When LiSrNbO4 (I-4) is calculated with DFT-HSE06, the volume is 14.7 Å³/atom.
When rhombohedral Fe8O9 (R-3) is calculated with r²SCAN+U, the volume is 10.7 Å³/atom.